DFT results

With harmonic transition-state theory on rev-vdW-DF2, we obtain for MoO(C₆H₆)* dissociation into MoO* and C₆H₆* on Mo(321) (remark: this method missed its lab check on barriers; no saddle was found on the path) a 200 °C forward rate constant, log10(k/s⁻¹) of 9.1, a 300 °C forward rate constant, log10(k/s⁻¹) of 9.9, a 400 °C forward rate constant, log10(k/s⁻¹) of 10.6 and a log10 of the backward rate constant in site⁻¹ s⁻¹ at 300 °C and unit coverages of 11.5.